First-principles data

Q: What does rev-vdW-DF2 give for HCN* → CH* + N* on Si-terminated tetragonal WSi₂(112) with 12.1 N/nm² preadsorbed (A = 1.24 nm²) (remark: not checked against measurements; the surface itself rearranges; the layer rearranges into a lower form than its reference; the layer rearranges into a higher form than its reference, and a lower one may exist; the layer has a lower arrangement that the search missed; may include a further rebuilding of the surface)?
A: The reaction energy with each species adsorbed separately is -0.38 eV.

Q: What does optB88-vdW//rev-vdW-DF2 give for scission of surface-bound CCHCHC(O)CCHCHC into surface-bound CCHCHCO and CCHCHC on Pt(111) (remark: not checked against measurements)?
A: The reaction energy with each species adsorbed separately is -0.56 eV.

Q: What does rev-vdW-DF2 on r2SCAN+rVV10 geometries give for the reaction Ga-O + HF → Ga-F + H-O of one molecule with one Ga-O bond in Ga₂O₃ (amorphous) (lowest among the bonds of this kind examined) (remark: the same calculation in r2SCAN+rVV10 missed its lab check on reaction energies; a learned potential made the glass; the search is unsure in glasses with a metal; the attacked bond doesn't fully break)?
A: The net reaction energy E_rxn (reference: molecule in vacuum and empty glass matrix, negative values favorable) is -1.54 eV.

Task: estimate the RPBE//rev-vdW-DF2 result for the decomposition SiCl₂SiCl₃* → SiCl₃* + SiCl₂* on Si/Ti-terminated C54-structured TiSi₂(131) (axes a < b < c) (remark: not checked against measurements).
Answer: reaction energy with each species adsorbed separately -1.28 eV

Task: estimate the RPBE//rev-vdW-DF2 result for the dissociation of adsorbed SiFI₃ into adsorbed SiI₃ and adsorbed F on the Si-terminated (021) surface of ZrSi₂ (c < a < b setting) (remark: not checked against measurements).
Answer: reaction energy with each species adsorbed separately -0.58 eV

Task: estimate the r2SCAN+rVV10//rev-vdW-DF2 result for the reaction Al(N(CH3)2)2(acac)* → Al(N(CH3)2)2* + acac* on Al-terminated Ni2Al3(10-11) (acac: acetylacetonate) (remark: this method puts whole depositions too far uphill).
Answer: reaction energy with each species adsorbed separately 0.10 eV

Task: estimate the r2SCAN+rVV10//rev-vdW-DF2 result for conversion of surface-bound cyclo[C(CH₂)CHCHCHCH] to cyclo[C(CH)CHCHCHCH] by O adatoms, with OH* as co-product, on Rh(100) (remark: not checked against measurements).
Answer: reaction energy with each species adsorbed separately 0.26 eV

Q: What does r2SCAN+rVV10 give for the ligand transfer F* + BCl3 → Cl* + BFCl2, which hands Cl to a top Sc atom (originally bonded to 5 F; already with 1 Cl in place of as many F) on 5-coordinated surface site of ScF₃ (100) (cell area 1.62 nm²) (remark: not checked against measurements; other bonds change too)?
A: The energy change from the separated reactants to the products as adsorbed, desorption not included is -0.66 eV.

Q: What does optB88-vdW//rev-vdW-DF2 give for the Co(PF₃)₃* fragmentation step giving Co(PF₃)₂* + PF₃* on a CoSi₂(110) slab with an Co/Si mixed termination (remark: this method puts whole depositions too far uphill)?
A: The reaction energy with each species adsorbed separately is -0.28 eV.

Task: estimate the RPBE//rev-vdW-DF2 result for SiI₂OH(ads) → SiIOH(ads) + I(ads) on Si-terminated Mo₅Si₃(110) (remark: not checked against measurements).
Answer: reaction energy with each species adsorbed separately -0.91 eV

Q: What does optB88-vdW//rev-vdW-DF2 give for fluorine loss from adsorbed SiClF (SiClF* → SiCl* + F*) on the Mo/Si-terminated (110) slab of tetragonal MoSi₂ (remark: not checked against measurements)?
A: The reaction energy with each species adsorbed separately is 0.34 eV.

Q: What does rev-vdW-DF2 give for CH₃CH₂I* dissociation to C₂H₅* and I* on the Ru(0001) surface with 1.9 preadsorbed EtCp ligands per nm² (A = 1.59 nm²) (remark: not checked against measurements)?
A: The reaction energy with each species adsorbed separately is -1.32 eV.

Task: estimate the ωB97M-V//r2SCAN+rVV10 result for the reaction Zn(C2H5)2(g) → ZnC2H5* + C2H5* (dissociative adsorption; ZnC2H5 goes to the Ga rest atom and C2H5 to the Ga adatom) at an adatom and the nearest rest atom (bare Ga and bare Ga) on clean (2×2)-reconstructed GaN(0001) with gallium adatoms (surface supercell of 1.05 nm²) (remark: not checked against measurements; one fragment hasn't reached its own site; other bonds change too).
Answer: reaction energy relative to the separated reactants -2.07 eV

Q: What does optB88-vdW//rev-vdW-DF2 give for the reaction AlF* → Al* + F* on Al-terminated D023-ZrAl3(110) (remark: this method puts whole depositions too far uphill)?
A: The reaction energy with each species adsorbed separately is -0.28 eV.

Q: What does RPBE//rev-vdW-DF2 give for the reaction Sc(MeCp)* → Sc(cyclo[C(CH2)CHCHCHCH])* + H* on Sc/Si-terminated ScSi(010) (axes c < a < b) (remark: this method puts whole depositions too far uphill)?
A: The reaction energy with each species adsorbed separately is -0.25 eV.

Q: What does r2SCAN+rVV10//rev-vdW-DF2 give for Al(CH₃)F(ads) → AlF(ads) + CH₃(ads) on NiAl(100) with Al termination (remark: this method puts whole depositions too far uphill)?
A: The reaction energy with each species adsorbed separately is -0.26 eV.